At the r2SCAN level, paramontroseite VO2 in Pnma (+2.4% biaxial strain in the (010) plane, other dimensions held) shows a mean distance to the nearest neighbour of 1.862 Å, a shortest distance from O to its first shell of neighbours of 1.860 Å and a longest distance from O to its first shell of neighbours of 2.102 Å.
According to r2SCAN, Ga2Al5P7 in R3m, no. 160 has a volume of 20.5 Å³/atom.
According to PBEsol, Zr2HgI2Br2 in C2/m, no. 12 has a transverse speed of sound in a polycrystal of 1.213 km/s and an elastic Debye temperature of 127.2 K.
At the r2SCAN level, LuNbO4 in P2/c, no. 13 (remark: without LO-TO splitting) shows a top optical phonon of 807 cm-1.
According to PET-MAD-S 1.6 (machine-learned potential), half-Heusler HfPtGe in F-43m, no. 216 has a volume of 19.1 Å³/atom.
According to r2SCAN+D3(BJ)+SOC, WPtCu in P4/nmm, no. 129 has a volume of 13.9 Å³/atom.
According to PBEsol+SOC, GeS2 in P3_121, no. 152 (biaxial ε∥ = +0.75%, (0001) plane) has a calculated smallest direct gap of 1.932 eV.
According to PET-OMAD-S (machine-learned potential), TaMo2Ga in P4/mmm, no. 123 has a bulk modulus of 205 GPa.